formula & symmetry & functional & volume per atom [Å^3/atom] \\
\hline
Cs₂NbF₄ & I4/mmm, No. 139 & PET-OMat-S (machine-learned potential) & 21.8 \\